Simulation summary

InGaZnO4 (amorphous, quench rate = 270 K/ps), Zn atom (bonded to 5 O; 3.80 Å from the defect) at an O vacancy holding two H (charge 0; as two H on metals; the missing O was bonded to 2 In and 2 Ga; nearest metals Ga at 1.8 Å, In at 2.1 Å, Ga at 2.4 Å, In at 2.5 Å and In at 3.6 Å); HSE06 on r²SCAN geometries (remark: such values missed their lab check; a learned potential made the glass); ⁶⁷Zn NMR quadrupolar coupling parameter C_Q 9.2 MHz